trigonal K2LiPb6 (P-3m1) | anisotropic Eliashberg theory in PBEsol | critical temperature within the anisotropic Migdal–Eliashberg formalism: 0.7 K
tetragonal SrCu2GeAs (I4mm) | anisotropic Eliashberg theory in PBEsol | critical temperature within the anisotropic Migdal–Eliashberg formalism: 0.0 K
cubic MgRu2Si (Fm-3m) | anisotropic Eliashberg theory in PBEsol | critical temperature within the anisotropic Migdal–Eliashberg formalism: 0.5 K